{"compound": "V2Ni2PtPd", "space_group": "Pmm2", "system": "-1.5% biaxial strain in the (100) plane", "method": "WC", "density of states within about 0.2 eV of the Fermi level [states/eV per atom]": 0.838, "energy relative to the unstrained cell [meV/atom]": 7.636, "mean in-plane stress, positive in tension [GPa]": -6.469}